DFT results

NbFeRa2O6 (No. 186)
functional: r²SCAN
ρ: 7.84 g cm⁻³
formation energy with respect to competing phases: 26 meV per atom
cohesive energy per atom: 5.84 eV/atom

GaP:Zn ([Zn] = 1×10¹⁴ cm⁻³, ε = +0.6%)
functional: VASP (PBEsol)
dopant ionisation energy: 49.1 meV
root-mean-square radius: 2.31 nm
freezeout temperature: 68.6 K